1. Si3C (P-3m1): DFT-PBEsol density of states within about 0.2 eV of the Fermi level 0.274 states/eV per atom
2. AlTaHfC (P3̄m1), uniaxial strain ε = -2.4% along [0001]: DFT-PBE density of states within about 0.2 eV of the Fermi level 0.301 states/eV per atom, energy relative to the unstrained cell 6.987 meV/atom, uniaxial stress, positive in tension -5.992 GPa
3. CoMgO₃ (Pm3̄m): DFT-PBEsol density of states within about 0.2 eV of the Fermi level 0.710 states/eV per atom, spin polarisation near the Fermi level -79.11 %, largest spin moment on one atom 1.733 μB
4. SbTe₂, 2D sheet: DFT-PBEsol density of states within about 0.2 eV of the Fermi level 0.685 states/eV per atom
5. TaWAs2Cl2 (P-6m2), at 6 GPa: optB88-vdW density of states within about 0.2 eV of the Fermi level 0.488 states/eV per atom
6. cubic Laves phase SrPd2 (Fd-3m): DFT (LDA) density of states within about 0.2 eV of the Fermi level 0.485 states/eV per atom
7. 2H-NbS₂ (P6₃/mmc): rev-vdW-DF2 density of states within about 0.2 eV of the Fermi level 0.890 states/eV per atom
8. PtSi (P6₃/mmc): DFT-PBEsol density of states within about 0.2 eV of the Fermi level 0.361 states/eV per atom, mean Fermi velocity 8.733 10⁵ m/s
9. TaNbC2 (P3m1), on the lattice of TaNbN2: DFT-PBE density of states within about 0.2 eV of the Fermi level 0.637 states/eV per atom
10. FeLiP (P4/nmm): DFT-PBEsol density of states within about 0.2 eV of the Fermi level 0.523 states/eV per atom
11. Sn₃Ge₂C (P3m1), biaxial ε_∥ = -2.4%, (0001) plane: optB88-vdW density of states within about 0.2 eV of the Fermi level 0.298 states/eV per atom, energy relative to the unstrained cell 10.88 meV/atom, mean in-plane stress, positive in tension -3.147 GPa
12. In₂S (Pn3̄m): DFT-PBE (remark: doubtful) density of states within about 0.2 eV of the Fermi level 0.664 states/eV per atom
13. CdPt₂YP (P4/nmm): DFT-PBEsol density of states within about 0.2 eV of the Fermi level 0.435 states/eV per atom
14. Ni4GeSi3 (Pm), +1.2% shear strain between [001] and [100]: DFT-PBEsol density of states within about 0.2 eV of the Fermi level 0.276 states/eV per atom, energy relative to the unstrained cell 0.746 meV/atom, shear stress 1.647 GPa
15. CrMo₃N₄ (P6̄m2), biaxial ε_∥ = +1.6%, (0001) plane: optB88-vdW density of states within about 0.2 eV of the Fermi level 0.540 states/eV per atom
16. NbWS3Se, sheet: DFT-PBEsol density of states within about 0.2 eV of the Fermi level 0.441 states/eV per atom
17. Ta3V3GaGe (R3): DFT-r2SCAN density of states within about 0.2 eV of the Fermi level 1.399 states/eV per atom
18. Ni₂PI (Cm), biaxial ε_∥ = +3.6%, (001) plane: PBE+SOC density of states within about 0.2 eV of the Fermi level 0.715 states/eV per atom
19. hexagonal diamond Sn (P63/mmc): PBEsol+SOC density of states within about 0.2 eV of the Fermi level 0.071 states/eV per atom
20. TaHfZr₂Ge₄ (Pmmm), biaxial ε_∥ = +1%, (010) plane: optB88-vdW density of states within about 0.2 eV of the Fermi level 0.453 states/eV per atom
21. NiCoB (Ima2), biaxially strained by +1.6% in the (001) plane, cell otherwise fixed: DFT-PBEsol density of states within about 0.2 eV of the Fermi level 1.060 states/eV per atom, spin polarisation near the Fermi level -35.84 %, largest spin moment on one atom 0.389 μB, energy relative to the unstrained cell 8.336 meV/atom, mean in-plane stress, positive in tension 9.360 GPa
22. SnTaS₄ (P2/m): rev-vdW-DF2 density of states within about 0.2 eV of the Fermi level 0.396 states/eV per atom
23. CdGeH₃F₃ (Pmmm), with the lattice vectors of CdSnH₃F₃: DFT-PBEsol density of states within about 0.2 eV of the Fermi level 0.120 states/eV per atom
24. Al₄CuRh (P4/mmm), under 9 GPa: DFT-PBEsol density of states within about 0.2 eV of the Fermi level 0.431 states/eV per atom